Computed values

D019 MoCo3 (space group P63/mmc), Hf substituting for Mo, 1 in 6
functional: r2SCAN+rVV10
remark: doubtful: it includes the strain energy of another functional's geometry
substitution energy: -0.9 eV

ordered W<sub>0.25</sub>Mo<sub>0.75</sub>Se<sub>1.25</sub>Te<sub>0.75</sub> (space group Pm), neutral V<sub>Se</sub> (site 3 of 5), 24-atom cell, from the pure elements
functional: PET-OMat-S (machine-learned potential)
remark: doubtful: it includes the strain energy of another functional's geometry
formation energy: 3.0 eV

Cu<sub>2</sub>HgGeSTe<sub>3</sub>(010) surface (space group Cm), 12.7 Å film
functional: DFT (PBEsol)
surface energy: 0.5 J/m²

BaRuZnP (space group P4/nmm)
functional: DFT (PBEsol)
volume: 23 Å³ per atom

Ir<sub>2</sub>CuZn (space group P4mm)
functional: DFT (PBEsol)
density of states within about 0.4 eV of the Fermi level: 0.713 states/eV per atom

HfPdCuSi<sub>2</sub>(100) surface (space group I-4m2), 5.6 Å film
functional: r2SCAN meta-GGA
theoretical band gap: 0.0 eV

Ca<sub>2</sub>TeO<sub>5</sub> (space group C2/c), neutral V<sub>Te</sub>, 32-atom cell, from the pure elements
functional: BEEF-vdW
remark: doubtful: it includes the strain energy of another functional's geometry
formation energy: 8.5 eV

Pt5Al (space group P4/mmm)
functional: DFT (PBEsol)
density of states within about 0.4 eV of the Fermi level: 0.987 states/eV per atom